{"formula": "β-indium monoselenide", "case": "(0001)-plane biaxial strain: +1.5%, cell clamped out of plane", "xc": "PBE+D3(BJ)", "wavenumber of the lowest-lying optical phonon at the Brillouin zone centre (negative if imaginary) [cm-1]": 16.48}
{"formula": "Ta2Hf4CN5", "sg": "P-3m1", "xc": "r2SCAN", "average DOS within approximately ±0.4 eV of the Fermi level [states/eV per atom]": 0.217}
{"formula": "KBiO2", "sg": "R-3m", "xc": "PBEsol", "calculated minimum vertical band gap [eV]": 1.645}
{"formula": "titanium dioxide", "sg": "P6_222", "measured": "TiO2 (phase not stated): density = 4.2 g/cm³ (300 K)", "xc": "PBE", "theoretical density [g/cm³]": 2.192, "a-axis lattice constant [angstrom]": 5.756, "lattice parameter c [angstrom]": 6.324}
{"formula": "GaCuBr4", "case": "freestanding sheet", "xc": "HSE06", "IP [eV]": 6.3}
{"formula": "Sn2NbO6", "sg": "P-3m1", "xc": "PBE", "remark": "without LO-TO splitting", "top zone-centre optical mode [cm-1]": 572}
{"formula": "tin disulfide", "sg": "Fd-3m", "xc": "PBE", "volume [Å³ per atom]": 25}
{"formula": "ordered Sc0.75In0.25N", "sg": "Pm-3m", "xc": "LAK", "GH [GPa]": 141.2, "Hill Young's modulus EH [GPa]": 343.6, "stiffness matrix element C11 [GPa]": 362.7, "stiffness matrix element C12 [GPa]": 122.1, "stiffness matrix element C44 [GPa]": 157.1}
{"formula": "TiMg2GeO6", "sg": "R3", "xc": "PW91", "calculated minimum vertical band gap [eV]": 3.484}
{"formula": "Ge2Si5C5", "sg": "P3m1", "case": "under 1 GPa pressure", "xc": "optB86b-vdW", "average DOS within approximately ±0.4 eV of the Fermi level [states/eV per atom]": 0.209}
{"formula": "zinc blende indium phosphide", "sg": "F-43m", "measured": "shear modulus = 33 GPa, Young's modulus = 89 GPa, C11 = 102.2 GPa (zinc-blende, single crystal, 298 K, average of three measurements, ultrasound velocity), C12 = 56.1 GPa (298 K), C44 = 46 GPa (single crystal, 298 K)", "xc": "LDA", "GH [GPa]": 33.91, "Hill Young's modulus EH [GPa]": 87.73, "stiffness matrix element C11 [GPa]": 100.3, "stiffness matrix element C12 [GPa]": 56.11, "stiffness matrix element C44 [GPa]": 45.15}
{"formula": "ZnMnCl4", "sg": "Cmmm", "xc": "PBE+U", "highest spin magnetic moment among all atomic sites [μB]": 4.532}
{"formula": "Mo2SSeTe2", "sg": "P-6m2", "case": "P-6m2 site ordering, fraction of unlike pairs = 0%", "xc": "r²SCAN+rVV10", "theoretical density [g/cm³]": 6.922, "mean distance to the closest neighbouring atom [angstrom]": 2.601, "a-axis lattice constant [angstrom]": 3.383, "lattice parameter c [angstrom]": 27.02}
{"formula": "TiZr2HfSi4", "sg": "Pm", "case": "+2% equibiaxial strain in (001)", "xc": "vdW-DF2", "average DOS within approximately ±0.2 eV of the Fermi level [states/eV per atom]": 0.301, "energy difference ΔE with respect to the unstrained lattice [meV/atom]": 9.694, "mean in-plane stress σ∥ (positive = tensile) [GPa]": 4.225}
{"formula": "IrPtCuAl3", "sg": "P4mm", "xc": "MACE-MPA-0 (machine-learned potential)", "wavenumber of the lowest-lying optical phonon at the Brillouin zone centre (negative if imaginary) [cm-1]": 63.50}
{"formula": "stishovite (silica)", "xc": "vdW-DF-C09", "ΔE (vs. P41212 phase) [meV/atom]": -93.86}
{"formula": "niccolite (nickel arsenide)", "case": "P63/mmc symmetry prior to optimization", "measured": "formation enthalpy = -72 kJ/mol (hexagonal, 298 K)", "xc": "revPBE", "formation energy per atom [eV atom⁻¹]": -0.2}
{"formula": "MgLu4Pd2Zn", "sg": "R-3m", "case": "+2.4% biaxial strain in the (0001) plane", "xc": "PBE", "calculated band gap [eV]": 0.0}
{"formula": "Cd2Sb2O7", "sg": "C2/m", "xc": "PBE", "remark": "without LO-TO splitting", "top zone-centre optical mode [cm-1]": 791}
{"formula": "NbRuN2", "sg": "R-3m", "xc": "LDA (VWN)", "average DOS within approximately ±0.2 eV of the Fermi level [states/eV per atom]": 0.411, "average Fermi velocity [10⁵ m/s]": 5.728}
{"formula": "ordered Hf0.5Zr0.5N", "sg": "P4mm", "xc": "PBEsol", "formation energy per atom [eV atom⁻¹]": -2.0}
{"formula": "VBaSe3", "sg": "P6_3/mmc", "case": "FM ordering", "xc": "LDA", "average DOS within approximately ±0.2 eV of the Fermi level [states/eV per atom]": 0.863, "spin polarization ratio near the Fermi energy [%]": 70.02, "highest spin magnetic moment among all atomic sites [μB]": 0.759}
{"formula": "SiGe", "sg": "Ama2", "case": "+1.6% uniaxial strain along [100]", "xc": "Tersoff (force field)", "wavenumber of the lowest-lying optical phonon at the Brillouin zone centre (negative if imaginary) [cm-1]": 123.7}
{"formula": "CrHf4N5", "sg": "I4/m", "xc": "SevenNet-l3i5 (machine-learned potential)", "stiffness matrix element C44 [GPa]": 74.57, "ν (Hill average)": 0.361, "longitudinal sound velocity vl (polycrystalline) [km/s]": 5.362, "S-wave velocity of the polycrystalline material [km/s]": 2.503, "Debye temperature derived from elastic moduli [K]": 372.6}